At the PBEsol level, the neutral Mo vacancy (site 1 of 2) in a sheet of WMo2Se6 (27-site supercell) shows an out-of-plane distance between the outermost atoms of 3.493 angstrom, a mean outward displacement of first-shell atoms from the defect site of -0.089 angstrom and a maximum host-atom displacement of 0.204 angstrom.

At the r2SCAN level, the neutral Y vacancy in a sheet of yttrium(III) bromide (YBr3) (32-site supercell) shows an out-of-plane distance between the outermost atoms of 3.340 angstrom, a mean outward displacement of first-shell atoms from the defect site of -0.311 angstrom and a maximum host-atom displacement of 0.413 angstrom.